Computed values

monoclinic Al2RuFe [P2/m]; r2SCAN; ħω_p: 2.48 eV; √⟨v_F²⟩: 2.95 ×10⁵ m/s; electrical resistivity times electron MFP: 26.4 ×10⁻¹⁶ Ω m²; minimum plasma frequency: 2.14 eV; largest intraband plasma frequency: 2.74 eV; resistivity–mean free path product along the best axis: 21.4 ×10⁻¹⁶ Ω m²